Calculated properties

r2SCAN run on Bi2Ca2Sr2O (space group #139) finished: r2SCAN-BTE phonon thermal conductivity at room temperature, maximised over all directions = 3.32 W/(m K)